alpha-quartz SiO2 [P3221], Sn on Si's site next to Zr on Si's site, in its lowest form at each charge by r2SCAN meta-GGA (remark: the supercell may bias an open shell's anisotropy; not checked against measurements) → slope of the formation energy with tensile biaxial strain in the (001) plane (charge +1, Fermi level at the valence band top) -63 meV/%, slope of the formation energy with tensile strain under uniaxial stress along [100] (charge +1, Fermi level at the valence band top, minimum over orientations) -54 meV/%, slope of the formation energy with tensile strain under uniaxial stress along [100] (charge +1, Fermi level at the valence band top, maximum over orientations) 24 meV/%